First-principles data

PBEsol+DMFT predicts that MnSbS2Cl (Pnma) (remark: not the ground state) has a largest lasting magnetic moment of any d shell in the paramagnetic regime of 4.822 Bohr magnetons and a max. d-shell μ$_{inst}$ of 4.840 Bohr magnetons.